formula; space group; system; theory; remark; result
otherwise H-covered Si(001)-2×1; -; band of the symmetric Si-H stretch of SiH3 bonded to Si (one mode per cell) at the reacting site after the step Si2H6(g) → SiH3* + SiH3* (at the two atoms of one dimer (bare Si and bare Ge)), 2.4 nm² cell; rev-vdW-DF2; the product may have lower forms; vibrational frequency in the harmonic approximation 2121 cm⁻¹
alpha-quartz silicon dioxide; P3221; carbon dopant on a silicon site adjacent to a germanium dopant on a silicon site (C_Si–Ge_Si), charge 0, C1 symmetry, local vibrational mode: the 3rd highest of 5, in a phonon gap; r2SCAN; its lab check passed, but had no case like this; "vibrational frequency in the harmonic approximation 963 cm⁻¹; harmonic frequency with ¹³C substituted for ¹²C at the defect C atom 942 cm⁻¹"